## rhombohedral K<sub>2</sub>NiP<sub>2</sub>O<sub>6</sub> (R-3m)
r2SCAN+U results
Néel temperature T<sub>N</sub>: 19 K
mean-field estimate of the ordering temperature: 22 K
θ<sub>CW</sub>: -15 K
width of the magnon spectrum: 6.3 meV
maximum magnon velocity v<sub>max</sub>: 4.0 km s⁻¹
minimum spin-wave velocity: 2.9 km s⁻¹

## NaBa2NpO6 (C2/m)
r2SCAN meta-GGA results
hole effective mass along the b axis: 2.9 m₀
hole eff. mass (5° from c): 3.8 m₀
hole effective mass m<sub>h</sub>* at 5° from the (100) normal: 15 m₀

## orthorhombic Ca<sub>3</sub>Au<sub>2</sub>Bi<sub>2</sub> (Cmmm)
r2SCAN+rVV10 results
calculated band gap E<sub>g</sub>: 0.00 eV

## cubic Pd<sub>13</sub>S<sub>3</sub> (Fd-3m)
r2SCAN meta-GGA results
electron occupation of the 4d subshell per palladium atom: 9.3
occupied Pd 4d band center relative to the Fermi level: -2.62 eV
electron occupation of the 3p subshell per sulfur atom: 4.2
occupied S 3p band center relative to the Fermi level: -6.03 eV

## monoclinic C<sub>20</sub>H<sub>12</sub>CuN<sub>2</sub>O<sub>4</sub> (C2/c)
r2SCAN+rVV10 shifted to the HSE06 gap results
static refractive index n(0): 1.84
clamped-ion dielectric permittivity ε(∞): 3.39
refractive index n (λ = 589 nm): 1.90
birefringence Δn at long wavelengths: 0.358
refractive-index anisotropy at 589 nm: 0.415
Abbe coefficient: 20

## rhombohedral MnTi<sub>3</sub>S<sub>6</sub> (R-3)
r2SCAN meta-GGA results
average Bader charge of Mn: 1.27 e
average Bader charge of Ti: 1.77 e
average Bader charge of S: -1.09 e

## triclinic Mn<sub>2</sub>VO<sub>4</sub> (P1)
r2SCAN+U results
electron occupation of the 3d subshell per manganese atom: 5.1
centroid of the occupied Mn 3d PDOS (E<sub>VBM</sub> = 0): -3.50 eV
electron occupation of the 3d subshell per vanadium atom: 3.0
centroid of the occupied V 3d PDOS (E<sub>VBM</sub> = 0): -3.68 eV
electron occupation of the 2p subshell per oxygen atom: 5.1
centroid of the occupied O 2p PDOS (E<sub>VBM</sub> = 0): -4.77 eV

## tetragonal Sr<sub>2</sub>Zn<sub>4</sub>AlSi<sub>3</sub> (P-4m2)
r2SCAN meta-GGA results
ΔE<sub>f</sub>: -0.35 eV/atom

## MgGa2TiO6 (R3)
r2SCAN shifted to the HSE06 gap results
static refractive index n(0): 2.01
clamped-ion dielectric permittivity ε(∞): 4.04
refractive index n (λ = 589 nm): 2.05
birefringence Δn at long wavelengths: 0.058
refractive-index anisotropy at 589 nm: 0.064
Abbe coefficient: 33

## Ca7Rh20B14 (Fmmm)
r2SCAN meta-GGA results
unscreened free-electron (Drude) plasma energy: 2.89 eV
minimum unscreened plasma energy over polarizations: 2.62 eV
lowest plasmon energy ħω_pl: 12.28 eV
total solar absorptance of an opaque surface: 48 %
daylight transmittance of a 10 nm film: 29 %
spectral width of the indefinite-permittivity range: 0.00 eV

## rhombohedral BaIrF<sub>6</sub> (R-3)
r2SCAN meta-GGA results
μ_Ir: 0.51 Bohr magnetons

## tetragonal Ti<sub>5</sub>TaFe<sub>4</sub> (P4/mmm)
r2SCAN meta-GGA results
shear modulus G: 96.7 GPa
modulus of elasticity in tension: 248 GPa
Poisson's ratio: 0.28
density: 7.83 g/cm^3
bulk modulus (K): 191 GPa
universal anisotropic index: 0.34